First-principles data

According to EAM (force field), Pd8Ag (I4/mmm) has a volume of 15 Å^3/atom. According to r2SCAN meta-GGA, BeCu2SnS4 (beryllium copper tin sulfide) (C2, no. 5) has a volume of 18 Å^3/atom.